Calculated properties

DFT-PBEsol run on GaInY2O6 (P-6m2) finished: calculated lowest direct bandgap = 2.672 eV
revPBE+SOC run on 2H-WS2 (P63/mmc) finished: calculated lowest direct bandgap = 1.581 eV [measured: smallest direct gap = 2.0 eV (300 K, A exciton transition energy, exciton binding not added)]
DFT-PBEsol run on vacancy-ordered double perovskite Rb2ZrCl6 (Fm-3m) finished: calculated lowest direct bandgap = 3.540 eV
hybrid DFT (HSE06) run on Co4AlLiSe8 (F-43m) finished: calculated lowest direct bandgap = 1.727 eV
GLLB-SC run on Mg3ZnO4 (Pm-3m), +1.2% uniaxial strain along [111] finished: calculated lowest direct bandgap = 5.177 eV
GFN1-xTB (tight binding) run on Mo4S3Se4Te (Pm) (remark: doubtful: it relaxed to a cell whose proportions differ from the given one's by over 8%) finished: calculated lowest direct bandgap = 1.172 eV
WC run on Mo4S3Te5 (P3m1) (remark: doubtful: the gap is so narrow that the bands may be crossed or inverted) finished: calculated lowest direct bandgap = 0.427 eV
HSE03 run on Sb2Se3, sheet finished: calculated lowest direct bandgap = 1.207 eV